Calculations on Ag13Cu10Te3I21 (space group No. 25) with r2SCAN+rVV10 yield a G of 7 GPa and an elastic modulus (E) of 20 GPa.